Simulation summary

Calculations on BaN6 (space group P21/m) with DFT-HSE06 yield a calculated widest gap near the Fermi level of 5.091 eV and a calculated gap between filled and empty levels of 5.091 eV.
With r²SCAN+SOC, we obtain for HfPdGe (space group P31m, #157) a density of states within about 0.4 eV of the Fermi level of 0.353 states/eV per atom.
Calculations on Zn_In (next to 4 Po) in AgIn2Po3At (space group P1, #1) (1/8 substitution) with DFT-HSE06 (remark: doubtful: it includes the strain energy of another functional's geometry) yield a substitution energy of 0.6 eV.
Calculations on P_Se (site 1 of 6) in NbMo3Se6Te2 (space group P1, #1) (1/12 substitution) with rVV10 (remark: doubtful: it relaxed to a cell whose proportions differ from the given one's by over 8%) yield a density of states within about 0.4 eV of the Fermi level of 0.452 states/eV per atom.